Calculated properties

crystal  case  theory  remark  result
bare α-quartz SiO2(0001), closed by siloxane bridges  etch step (*O)4Si + HF(g) + H2O(g) → (*O)3SiF + *OH + H2O(g) (HF breaking the Si-O back bond, with H2O as the proton's relay), 1.44 nm² cell  r²SCAN+rVV10  one edge is a state of the slab's back  E_HOMO (slab, before reaction, vs. vacuum) -8.78 eV; slab LUMO energy vs. vacuum before the reaction step -2.26 eV
(0001)-oriented beta-Si3N4 with surface concentrations of 6.0 NH2/nm2 and 6.0 NH/nm2  reaction N-SiH2Cl* + NH2 → N-SiHCl* + NH3 (hydrogen abstraction by a radical; following N-H* + SiH2Cl2 → N-SiH2Cl* + HCl; the grafted Si is bonded to one NH of the surface), A_cell = 1.50 nm²  r²SCAN+rVV10  -  highest occupied orbital energy E_HOMO of the reacted slab (vacuum level at zero, any gaseous product desorbed) -4.77 eV; lowest unoccupied eigenvalue of the final-state slab (E_vac = 0, any gas-phase product removed) -2.66 eV; change in outward dipole moment per cell from the pre-reaction to the post-reaction surface (any gaseous product removed) -0.05 e Å
otherwise Cl-terminated Si(001)-(2×1)  reaction SiCl4(g) → SiCl3* + Cl* (dissociative adsorption) at the two atoms of one dimer (bare Si and bare Si), A_cell = 2.36 nm²  r²SCAN+rVV10  its k-points omit Γ, so the gap may be too wide  pre-reaction HOMO level of the slab relative to E_vac -6.06 eV; energy of the slab's lowest unoccupied state relative to the vacuum level before reaction -4.90 eV
HfO2 (001) facet (monoclinic, aminated, bridging NH2 density 3.8 nm⁻², bridging OH density 3.8 nm⁻²) after an areal HF uptake of 7.6 nm⁻²  1.05 nm² slab cell  HSE06//r²SCAN+rVV10  a rebuilt layer, which a real surface needn't reach; the starting surface has a lower form  energy of the slab's highest occupied electronic state, with the vacuum level at zero -5.68 eV; CBM of the slab vs. vacuum -0.53 eV
pristine MgO(100)  etch step *OH + *OH → *O + H2O(g) (H2O forming from OH and a neighbouring OH; once the site has reacted with 2 HF), A_cell = 1.41 nm²  r²SCAN+rVV10  -  highest occupied orbital energy ε_HOMO of the slab relative to E_vac (post-step, any volatile product removed) -5.98 eV; lowest unoccupied eigenvalue of the reacted slab, referenced to the vacuum level, with no gas-phase products present -2.25 eV; change in outward dipole moment per cell after the reaction step and removal of any gaseous product, relative to the surface before the step 0.09 e Å
amorphous Al2O3 with a surface F coverage of 7.2 nm⁻²  etch step *AlF + HCl(g) → *AlF-Cl + H (on 1 O) (HCl splitting its H-Cl bond), at a site with one Al that starts bonded to F at 1.78, O at 1.80, O at 1.88, O at 1.88 and O at 1.88 Å, 1.11 nm² cell  r²SCAN+rVV10  one patch of a glass that a learned potential made; one site of one small amorphous model; the surface is metastable, as it has a lower form  E_HOMO (slab, before reaction, vs. vacuum) -8.39 eV; slab LUMO energy vs. vacuum before the reaction step -3.91 eV; Δμz per cell (TS − initial surface, z pointing out of the surface) -0.02 e Å
H-capped germanium (100)-(2×1) surface, one H on each atom of the dimers  full inhibitor layer of (dimethylamino)trimethylsilane (bound by SiMe3(NMe2) + H* → SiC3H9* + C2H7N), 1.28 nm² surface unit cell, packing density 3.1 molecules/nm²  r²SCAN+rVV10  the full layer is unfavourable at 200 °C and 100 Pa; this layer may not form  top of the occupied states of the slab on the absolute (vacuum) energy scale -4.04 eV; LUMO energy of the slab relative to the vacuum level -2.70 eV
bare AlN(10-10)  etch step F2(g) → F (on 1 Al) + F (on 1 N) (F2 breaking its F-F bond), 0.93 nm² cell  r²SCAN+rVV10  -  E_HOMO (slab, before reaction, vs. vacuum) -5.85 eV; slab LUMO energy vs. vacuum before the reaction step -2.73 eV; change in the slab's outward dipole per simulation cell from the unreacted surface to the products before desorption -0.40 e Å